Zr5CuPb3(0001) [P63/mcm] / r²SCAN+rVV10 / γ_surf: 1.67 J/m^2
Ti4Nb3Mo2(012) [P-1] / r2SCAN meta-GGA / γ_surf: 2.38 J/m^2
Ca2Pd3Ge(10-14) [R-3m] / r2SCAN meta-GGA / γ_surf: 1.05 J/m^2
Ti3C2N(103) [Immm] / DFT (PBEsol) / γ_surf: 1.69 J/m^2